Simulation summary

Ni2B [I4/mcm], (101) surface, 6.4 Å film by vdW-DF2 -> density of states within about 0.2 eV of the Fermi level 0.638 states/eV per atom
Hf₂VS₄Se₂ [Cm], sheet, 2 layers by DFT-LDA -> density of states within about 0.2 eV of the Fermi level 0.489 states/eV per atom, spin polarisation near the Fermi level 84.35 %, largest spin moment on one atom 1.123 μB
ZnSnTe₃ [R3m] by DFT (PBE) -> density of states within about 0.2 eV of the Fermi level 0.428 states/eV per atom
Ga₃P₂Sb [P3m1] by DFT (PBEsol) -> density of states within about 0.2 eV of the Fermi level 0.034 states/eV per atom